Simulation summary

## Sn2Ni2VY in R3m, (11-20) slab, no spin
r2SCAN meta-GGA results
specific surface energy: 1.7 J/m^2

## ScTe2 in Immm
Boltzmann equation in r²SCAN+rVV10 results
remark: without scattering by electrons; metallic, and in good metals electrons carry most of the heat; the lattice part leaves out scattering by electrons, so may be too high
κe at 300 K (Wiedemann–Franz, r2SCAN): 18.00 W/mK
lattice thermal conductivity anisotropy κ_max/κ_min at 300 K (dispersion-corrected r2SCAN): 1.27
vdW-corrected r2SCAN phonon thermal conductivity κph in the direction of poorest heat conduction at 300 K: 2.51 W/mK
mean κ_lat at T = 300 K obtained by solving the phonon Boltzmann equation with r2SCAN force constants: 2.75 W/mK

## GaNb4C2 in P63/mmc, spin-orbit: if heavy
phonons alone in r²SCAN, at 300 K results
phonon-limited electrical resistivity at 300 K (r2SCAN, including any spin-orbit correction): 20.89 μΩ·cm
conduction-electron mean free path at 300 K calculated with r2SCAN plus any correction for spin-orbit interaction: 11.6 nm

## Al5Sc3O12 in Ia-3d, gap: G0W0, wavelength: 193, thickness: 500
r²SCAN with independent particles and G0W0's gap, where absorption reaches 1 per μm results
remark: 0.35 eV above the gap
optical absorption edge taken at α = 1 μm⁻¹: 7.46 eV

## PbB4O7 in Pmn21
r²SCAN+rVV10 results
total magnetic moment per atom: 0.0 Bohr magnetons per atom

## half-Heusler ScPtSb in F-43m
r²SCAN+rVV10 results
volume: 21 Å³/atom

## ZrCuCsSe3 in Cmcm
DD-RSH-CAM with spin-orbit coupling results
computed difference between the lowest direct and fundamental band gaps (E_dir − Eg) in DD-RSH-CAM: 0.00 eV

## Sc2GeTe4 in C2/m, temperature: 300
HSE06 hybrid DFT results
κL along the highest-κL direction (BTE, HSE06, 300 K): 1.45 W/mK
κL,avg (300 K, isotopically pure, BTE, HSE06): 1.07 W/mK
τ_4ph⁻¹/τ_tot⁻¹ for heat-carrying phonons at T = 300 K (HSE06, Boltzmann equation): 17.6 %
cutoff MFP giving half of the total lattice thermal conductivity at 300 K by the BTE with the HSE06 hybrid functional: 11.5 nm
HSE06 lattice thermal conductivity in the a direction at 300 K from the phonon BTE: 0.77 W/mK
lattice thermal conductivity along the b axis at 300 K from the Boltzmann transport equation with HSE06: 1.45 W/mK

## Cd3MgTe4 in I-42m
r2SCAN meta-GGA results
heat of formation: -0.7 eV/atom

## Ti6CN3 in P21/m
r²SCAN+DMFT at 600 K with no U on the anions, paramagnetic, from the conductivity under 0.5 eV results
DMFT plasma frequency from the optical conductivity below 0.5 eV: 3.41 eV

## V3TiLiO10 in Pm, temperature: 300, grain: 50
Boltzmann equation in PET-MAD, on a structure that the potential relaxed and DFT didn't results
average lattice thermal conductivity at 300 K from the Boltzmann transport equation with a machine-learned potential: 2.53 W/mK
largest principal value of the lattice thermal conductivity tensor at 300 K (machine learning interatomic potential, phonon BTE): 4.24 W/mK
LTC in the most thermally resistive direction at 300 K from the phonon Boltzmann equation with MLIP force constants: 1.25 W/mK
κL anisotropy (max/min) at 300 K from the phonon BTE with an ML potential: 3.40
average isotopically pure lattice thermal conductivity at 300 K (BTE, machine-learning potential): 2.54 W/mK
mean frequency-normalised phonon linewidth at 300 K from MLIP-based Boltzmann transport: 5.34 %

## rhombohedral Bi2Se3 in R-3m
HSE06 hybrid DFT results
computed energy band gap: 0.8 eV
lab value: band gap 0.27 eV (tetradymite, 298 K)